First-principles data

Within r2SCAN, In2AlGaSe4 in Pm (remark: doubtful: it includes the strain energy of another functional's geometry) is found to have a ΔE_mix vs. Pmn21 InGaSe2 and Pmn21 InAlSe2 of 1.961 meV atom⁻¹.